Simulation summary

formula & system & theory & remark & result \\
\hline
isolated slab with 6 metal-atom layers built from bulk P42/nmc ZrO2 in the (110) orientation & reference cell for hkl: 3.6 × 3.6 × 5.2 Å, adsorbate loading per face: 2 NH3 per 26 Å² & r2SCAN+rVV10 & not checked against measurements; it may have no barrier to the lower form; sensitive to the arrangement of H; only metastable & magnitude of the vacuum potential step across the slab 0.01 eV; ionization energy shift with respect to the bare film (referenced to the bulk band edge, average of both faces) -2.62 eV \\
free-standing (010) slab of monoclinic (P21/c) Hf0.5Zr0.5O2 with 6 cation layers & Hf/Zr alternating plane by plane, after adsorption of 1 HF per side per 27 Å² cell & PBEsol on r2SCAN+rVV10 geometries & not checked against measurements; sensitive to the arrangement of H & magnitude of the vacuum potential step across the slab 0.01 eV \\
a free-standing (100) film of 8 cation layers cut from tetragonal (P42/nmc) HfO2 & indexed on a 3.6 × 3.6 × 5.2 Å cell, with 1 × (O replaced by NH) on each face per 37 Å² cell & r2SCAN on r2SCAN+rVV10 geometries & not checked against measurements; the film left that phase as it relaxed, and what it became depends on the search; sensitive to the arrangement of H & magnitude of the vacuum potential step across the slab 0.00 eV \\